First-principles data

* gaseous Cu(PF3), name: (trifluorophosphine)copper: ωB97M-V//ωB97X-D3(BJ) energy change on structural relaxation of the cation after vertical ionization -0.17 eV, ΔE<sub>relax</sub> (anion, neutral geometry → anion geometry) -0.82 eV
* NiAl (CsCl structure) Σ3 (111)[1-10] STGB containing Mn substituted for Ni, solute coverage of 3.52 nm⁻²: LDA + Landauer transport (remark: the same calculation in r2SCAN missed its lab check on pure metals' clean boundaries; what a magnetic solute adds depends strongly on the functional; may not be converged) RA_↑ 1.62 fΩ m², spin-down resistance-area product 3.12 fΩ m²